When Au on Al's site in wurtzite AlN [P63mc] (charge -1, spin 1/2, about C3v symmetry, nucleus: Al with 4 N at 1.89 to 1.91 Å, 4.96 Å from the atom with the most spin) is calculated with hybrid DFT (HSE06) (remark: the isotropic part lacks core polarization), the isotropic ²⁷Al hyperfine coupling a is 11.5 MHz and the axial ²⁷Al hyperfine coupling b (A∥ = a + 2b) is 1.49 MHz.